First-principles data

HSEsol predicts that Ir<sub>2</sub>CuAl [P4/mmm] has a theoretical E<sub>gap</sub> of 0.00 eV. TM predicts that Ti<sub>3</sub>Mo<sub>3</sub>IrAl [R3] has an average volume per atom of 15.3 A^3/atom. HSE12 gives Mn3Rh [Pm-3m] a DOS near E<sub>F</sub> (about ±0.2 eV) of 0.541 states/eV per atom and an average v<sub>F</sub> of 6.062 10⁵ m/s. r2SCAN predicts that In<sub>3</sub>Al<sub>2</sub>NAs<sub>4</sub> [R3m] has an average volume per atom of 23.4 A^3/atom. TPSS predicts that ScCoH<sub>6</sub> [R-3m] has a direction-averaged hole mass m<sub>h</sub> (harmonic mean) of 0.203 m_0. PET-MAD-S 1.6 (machine-learned potential) gives ZnAl2Te4 [I-4] an E<sub>f</sub> of -0.60 eV per atom. MACE-MPA-0 (machine-learned potential) gives Al4PAsSb2 [I-42m] an average volume per atom of 25.5 A^3/atom. PBEsol gives PdAl [P213] a lowest zone-center optical phonon frequency (negative if imaginary) of 131.1 cm-1. GW (G0W0@r²SCAN) gives CaMg<sub>2</sub>Al<sub>2</sub>N<sub>4</sub> [Cm] a theoretical E<sub>gap</sub> of 3.70 eV. PET-OMat-S (machine-learned potential) gives BaCu<sub>2</sub> [P6/mmm] a lowest zone-center optical phonon frequency (negative if imaginary) of 100.8 cm-1. evGW0@r²SCAN gives InBN<sub>2</sub> [I-42d] a theoretical E<sub>gap</sub> of 3.04 eV. DD-r²SCANH+SOC predicts that BaMgAsBr [P4/nmm] (biaxially strained by -1% in the (110) plane) has a theoretical minimum direct band gap of 2.409 eV. PBEsol gives ordered Mg<sub>0.25</sub>Cd<sub>0.75</sub>S<sub>0.5</sub>Te<sub>0.25</sub>Se<sub>0.25</sub> [Cm] an incompressibility of 51 GPa. HSE06 gives Cd2AsBr [I-42d] a theoretical minimum direct band gap of 1.434 eV. r2SCAN gives LiZnSBr [P3m1] a CBM effective mass of 0.24 m_0. LDA predicts that InSbTe<sub>3</sub> [Cm] has a DOS near E<sub>F</sub> (about ±0.4 eV) of 0.303 states/eV per atom.